DFT results

MnN in P6_3mc, #186 by PBE (remark: doubtful: it includes the strain energy of another functional's geometry) → formation energy from the elements -0.26 eV atom⁻¹
In4NPAs2 in P-42m, #111 by PBEsol → formation energy from the elements -0.04 eV atom⁻¹
LiVC2O6 in R32 by PBE+D2 (remark: doubtful: it includes the strain energy of another functional's geometry) → formation energy from the elements -1.71 eV atom⁻¹
CaHgGeSe3 in P-6, #174 by PET-OMat-S (machine-learned potential) → formation energy from the elements -0.59 eV atom⁻¹
Nb4MoCN4 in R3m, #160 by PBEsol (remark: doubtful: it includes the strain energy of another functional's geometry) → formation energy from the elements -0.92 eV atom⁻¹
ZnSeCl in P2_1/m, #11 by LDA → formation energy from the elements -0.78 eV atom⁻¹
Hg2BeTe3 in Imm2 by PBE → formation energy from the elements -0.19 eV atom⁻¹
Ti2Cl3I3 in Pm, #6 by r2SCAN+rVV10 (remark: doubtful: it includes the strain energy of another functional's geometry) → formation energy from the elements -1.58 eV atom⁻¹